First-principles data

a 4-atom Ag cluster on bare θ-TaN(0001), ending in Ta, unreacted with the surface
functional: r2SCAN+rVV10
remark: this method missed its lab check; the slab's magnetism may be an artefact
energy of the heaped or upright form less the flat-lying form: 1.21 eV

a 5-atom Al cluster on a free monolayer of MoS2, with one top S in 16 missing, unreacted with the surface
functional: PBEsol
remark: the same calculation in r2SCAN+rVV10 missed its lab check; the flat form isn't level
energy of the heaped or upright form less the flat-lying form: -0.08 eV